Simulation summary

With PBEsol+D3, we obtain for tetragonal gallium(III) sulfide (I4_1md) (-2% strain applied along the [001] axis) a harmonic mean of the directional hole effective masses of 0.683 m0.
Calculations on hexagonal Hf2FeCo3 (P6_3/mmc) with PET-OMat-S (machine-learned potential) yield a bulk modulus B of 148 GPa.
With r²SCANh, we obtain for Ni2SiO4 (Fd-3m) (-1% uniaxial strain along [111]) a magnetic moment per atom of 0.57 μ_B/atom.
With r²SCAN, we obtain for monoclinic In2Ga3P4Sb (Cm) (-2.4% strain applied along the [010] axis) a harmonic mean of the directional hole effective masses of 0.168 m0, a ΔE vs. the undeformed cell of 4.971 meV atom⁻¹ and an axial stress under uniaxial loading (tensile positive) of -2.768 GPa.
With DFT-LDA, we obtain for tetragonal SrNiCoSn2 (P4/nmm) an electronic DOS in a window of about ±0.2 eV centered on the Fermi energy of 0.871 states/eV per atom.
With r²SCAN+rVV10, we obtain for orthorhombic Al3Ga4N4P3 (Imm2) (+4.5% strain applied along the [010] axis) a largest P–ligand distance in the first coordination shell of 2.307 angstrom and an average transverse strain of -1.288 %.
Calculations on tetragonal ScAgGe2 (P4/nmm) with HSE yield an E_f of -0.34 eV atom⁻¹.
Calculations on hexagonal Mg2CoSn (P6_3/mmc) with SevenNet-l3i5 (machine-learned potential) yield a cell volume per atom of 17.9 A^3/atom.
Calculations on Pu2Rh2In (P4/mbm) with PBEsol+D3(BJ) yield a magnetic moment per atom of 1.96 μ_B/atom.
With optB88-vdW, we obtain for orthorhombic KNi2Sb2P2 (Immm) (sheared by +4.5% between the [010] and [001] axes) a calculated band gap of 0.00 eV.
Calculations on WMnFeGa (F-43m) with r²SCAN yield a Poisson's ratio (Hill) of 0.269, a polycrystalline longitudinal elastic wave velocity v_l of 6.171 km/s, an aggregate shear-wave velocity V_S of 3.468 km/s and a Θ_D (elastic) of 497.0 K.
Calculations on orthorhombic Ru3Pt (Imm2) with RPA@r²SCAN yield an E_f of 0.04 eV atom⁻¹.